S1 Sb3 Zr5 [No. 193] was studied in DFT-r2SCAN, where its bare intraband plasma frequency ħω_p equals 2.85 eV, its smallest eigenvalue of the unscreened plasma frequency tensor equals 2.43 eV, its ħω of the lowest plasmon equals 18.19 eV, its plasmonic quality factor −ε1/ε2 at 633 nm equals 0.27, its solar-weighted absorptance of an optically thick sample equals 43 % and its fraction of daylight transmitted by a 10-nm-thick film equals 29 %.
Within DFT-r2SCAN, Ca5 N2 S2 [No. 12] is found to have a volume of 20.6 Å3/atom.
ZrPdZn2 [Cmcm] was studied in DFT-r2SCAN, where its volume equals 16.4 Å3/atom.
Within DFT-HSE06, Cu1 F6 Tc1 Tl1 [No. 149] is found to have a computed E_gap of 1.85 eV.
Within r²SCAN+rVV10, K5 P1 Po1 [No. 123] is found to have an electric field gradient Vzz at P of 2.69 ×10²¹ V/m², an asymmetry parameter of the electric field gradient at P of 0.00, an electric field gradient Vzz at Po of -10.3 ×10²¹ V/m² and an asymmetry parameter of the electric field gradient at Po of 0.00.
Au3 Ba2 Sn1 Zn4 [No. 115] was studied in DFT-r2SCAN, where its density of states at the Fermi energy equals 0.52 per eV per atom.
Within DFT-r2SCAN, CmSb3O9 [No. 63] is found to have an occupation number n_6d per Cm atom of 1.0, an occupied Cm 6d band center relative to the VBM of -2.91 eV, an occupation number n_5f per Cm atom of 7.1, an occupied Cm 5f band center relative to the VBM of -1.11 eV, an antimony 5s occupation number per atom of 0.7 and an occupied Sb 5s band centre relative to the VBM of -8.25 eV.
Within DFT-r2SCAN, Mg5Ni2Ga12 [Cmmm] is found to have an ε′(633 nm) of -16 and an imaginary part of the dielectric function at 633 nm of 41.
RbAg2F4 [C2/c] was studied in r²SCAN shifted to the HSE06 gap, where its computed onset energy in excess of the band gap Eg equals 0.02 eV, its photon energy at which the direct absorption coefficient reaches 10 μm⁻¹ equals 1.77 eV and its ideal solar cell efficiency η (thickness L = 0.5 μm, direct absorption) equals 24.7 %.
Au1 Cu4 Sc5 [No. 123] was studied in DFT-r2SCAN, where its orbital-resolved DOS at EF for Sc 3d (eV⁻¹ per Sc atom) equals 0.76, its orbital-resolved DOS at EF for Cu 3d (eV⁻¹ per Cu atom) equals 0.10 and its orbital-resolved DOS at EF for Au 5d (eV⁻¹ per Au atom) equals 0.083.
Ni2 Rh1 Sb6 [No. 162] was studied in DFT-r2SCAN, where its lightness (L*) equals 85, its a* (CIELAB colour) equals -2, its CIE 1976 b* coordinate equals 0.00 and its CIELAB chroma C* equals 2.
Os2 Si2 U1 [No. 139] was studied in DFT-r2SCAN, where its volume equals 16.7 Å3/atom.
Within DFT-r2SCAN, Ge2 Ni2 Zn1 [No. 164] is found to have a bulk modulus of 138 GPa.
Within DFT-r2SCAN, Mg1 O6 Si2 Zn1 [No. 15] is found to have a volume of 10.9 Å3/atom.
Within DFT-r2SCAN, YSc2InC [P4/mmm] is found to have a volume of 20.5 Å3/atom.
Within DFT-r2SCAN, Ag2 S1 Se3 Y2 [No. 8] is found to have an electron band mass of 0.44 m0.